Calculated properties

We ran harmonic transition-state theory on optB88-vdW//rev-vdW-DF2 on the reaction Hf(N(CH3)2)3Cp(NH)* → Hf(N(CH3)2)3(Cp)* + NH* on Hf/N-terminated HfN(100) (remark: the same calculation in rev-vdW-DF2 missed its lab check on barriers; a much lower path may exist) and found that its log10 of the forward rate constant in s⁻¹ (200 °C) is -21.0, its log10 of the forward rate constant in s⁻¹ (300 °C) is -15.0, its log10 of the forward rate constant in s⁻¹ (400 °C) is -10.8 and its log10 of the backward rate constant in s⁻¹ (300 °C, per site at unit coverages) is 1.8.